{"compound": "cubic AsB", "space_group": "F-43m", "system": "O_i at the B-terminated core of the 30° Shockley partial, Burgers vector 1/6⟨112⟩, line along ⟨110⟩, glide plane (111), core structure: glide set, with its core atoms paired along the line, one defect per 13.5 Å of line", "method": "DFT-r2SCAN", "shortest interatomic distance to O at the core in charge state 0 [Å]": 1.38, "Löwdin charge on O at the dislocation core in charge state 0 [e]": -0.44, "distance of the lowest-energy site from the dislocation core centre, charge state 0 [Å]": 0.2, "Voronoi excess volume, before segregation, of its most favourable core site at charge 0 [%]": 1.8}